1. ytterbium ferrite (R3c): DFT (r2SCAN) formation energy -2.54 eV atom⁻¹
2. CuZnV2O6 (P1): r2SCAN+U site magnetic moment (max.) 0.79 Bohr magnetons, magnetisation μ0M 0.12 T
3. CoMoF7 (P-1): HSE06+D3 formation energy -2.49 eV atom⁻¹
4. Sr3RuSb3 (C2/m): DFT (r2SCAN) density 5.63 g/cc, decomposition energy ΔEd (compound minus competing phases) 157 meV/atom, E_coh 3.61 eV atom⁻¹, density of states at the Fermi level 0.53 per eV per atom
5. Gd2VO5 (P2_1/c): r2SCAN+U formation energy -3.35 eV atom⁻¹
6. Ca5GeP2 (Pbcm): DFT (r2SCAN) volume 27.5 Å³ per atom
7. FeCo2Pd2Pt (Amm2): DFT (r2SCAN) incompressibility 195 GPa
8. Mg9V7O16 (C2/m): r2SCAN+U net magnetic moment μ 0.00 μB/atom
9. NaAgPdSe2 (Cmc2_1): r2SCAN+rVV10 volume 20.4 Å³ per atom
10. TiFe2As (I4/mmm): DFT (r2SCAN) net magnetic moment μ 0.00 μB/atom
11. CrVO(PO4) (C2/c): DFT (r2SCAN) volume 10.9 Å³ per atom
12. Tm2BeSi3 (Fmmm): DFT (r2SCAN) (remark: 4f moments left out) net magnetic moment μ 0.00 μB/atom